First-principles data

According to r2SCAN, a neutral V(Cl) center (site 2 of 2) in Na2AgPbCl6 (space group No. 146) (cell size N_atoms = 30) has a mean radial displacement of the defect's first coordination shell (positive outward) of 0.130 Å and a largest displacement of a host atom of 0.431 Å. At the TM level, Mg8C8GeN15 (space group No. 12) (far configuration) (remark: doubtful: it includes the strain energy of another functional's geometry) shows an E_int of the pair (< 0 for attraction) of -0.071 eV. At the r2SCAN level, the RuAl3(100) surface (space group No. 136) (9.7 Å thick film) shows a specific surface energy of 2.32 J m-2. According to r2SCAN, a neutral V(Cu) center (next to 11 Cu and 1 P) in Cu8P (space group No. 139) (cell size N_atoms = 27) has a N(E) within ~0.4 eV of E_F of 0.316 states/eV per atom. At the SOGGA level, the (100) surface of Hf2CrSi2 (space group P4/mbm) (16.0 Å film) (remark: doubtful: it includes the strain energy of another functional's geometry) shows a specific surface energy of 2.79 J m-2. At the r2SCAN level, the MgScCu2Ga2(11-20) surface (space group No. 164) (8.5 Å thick film) shows a N(E) within ~0.2 eV of E_F of 0.469 states/eV per atom. At the optB88-vdW level, ordered In0.25Ga0.75P (space group No. 221) (remark: doubtful: the cell and its end members may not have kept one structure) shows an enthalpy of mixing ΔH_mix from the Fm-3m end members InP and GaP of 35.10 meV atom⁻¹. According to HSE06+D3, ordered Zr0.75Ti0.25Se2 (space group No. 166) has a theoretical energy gap of 0.64 eV.